Calculated properties

HSE06 run on FeB-type SiTi (Pnma), r²SCAN geometry, b < c < a setting finished: ballistic conductance per area (across the (001) plane) = 0.205 ×10¹⁵ S/m², ballistic conductance per area (across the (100) plane) = 0.209 ×10¹⁵ S/m², ballistic conductance per area (across the (010) plane) = 0.224 ×10¹⁵ S/m², ballistic conductance per area (across the (110) plane) = 0.219 ×10¹⁵ S/m², ballistic conductance per area (across the (101) plane) = 0.213 ×10¹⁵ S/m², ballistic conductance per area (across the (011) plane) = 0.223 ×10¹⁵ S/m²
HSE06 run on CaGe2Ni (Cmcm), r2SCAN-relaxed structure, c < a < b finished: ballistic conductance per area (across the (001) plane) = 0.629 ×10¹⁵ S/m², ballistic conductance per area (across the (100) plane) = 0.524 ×10¹⁵ S/m², ballistic conductance per area (across the (010) plane) = 0.430 ×10¹⁵ S/m², ballistic conductance per area (across the (110) plane) = 0.529 ×10¹⁵ S/m², ballistic conductance per area (across the (101) plane) = 0.573 ×10¹⁵ S/m², ballistic conductance per area (across the (011) plane) = 0.624 ×10¹⁵ S/m²
r2SCAN run on CsCl-type CaPd (Pm-3m), r2SCAN structure finished: ballistic conductance per area (across the (001) plane) = 0.394 ×10¹⁵ S/m², ballistic conductance per area (across the (110) plane) = 0.442 ×10¹⁵ S/m², ballistic conductance per area (across the (111) plane) = 0.451 ×10¹⁵ S/m²
HSE06 run on CaGa (Cmcm), r2SCAN-optimized geometry with lattice parameters a < c < b (remark: the lattice has imaginary phonons at 295 K in one or more functionals) finished: ballistic conductance per area (across the (111) plane) = 0.475 ×10¹⁵ S/m²
LAK run on Y2Ni2In (Cmmm), r2SCAN structure, axes c < a < b finished: ballistic conductance per area (across the (001) plane) = 0.507 ×10¹⁵ S/m², ballistic conductance per area (across the (100) plane) = 0.590 ×10¹⁵ S/m², ballistic conductance per area (across the (010) plane) = 0.271 ×10¹⁵ S/m², ballistic conductance per area (across the (110) plane) = 0.586 ×10¹⁵ S/m², ballistic conductance per area (across the (101) plane) = 0.633 ×10¹⁵ S/m², ballistic conductance per area (across the (011) plane) = 0.508 ×10¹⁵ S/m²
r²SCAN+SOC run on PdSc (Pm-3m), DFT-r2SCAN optimised crystal structure finished: ballistic conductance per area (across the (001) plane) = 0.835 ×10¹⁵ S/m², ballistic conductance per area (across the (110) plane) = 0.950 ×10¹⁵ S/m², ballistic conductance per area (across the (111) plane) = 1.01 ×10¹⁵ S/m²
PBEsol run on B31 RhSi (remark: not checked against measurements) finished: ballistic conductance per area (across the (111) plane) = 0.300 ×10¹⁵ S/m², ballistic conductance per area (mean over all planes) = 0.246 ×10¹⁵ S/m²
PBEsol run on AlB2-type MgB2 (P6/mmm) (remark: not checked against measurements) finished: ballistic conductance per area (across the (0001) plane) = 0.721 ×10¹⁵ S/m², ballistic conductance per area (across the (10-10) plane) = 0.866 ×10¹⁵ S/m², ballistic conductance per area (across the (11-20) plane) = 0.866 ×10¹⁵ S/m², ballistic conductance per area (across the (10-11) plane) = 0.834 ×10¹⁵ S/m², ballistic conductance per area (mean over all planes) = 0.838 ×10¹⁵ S/m²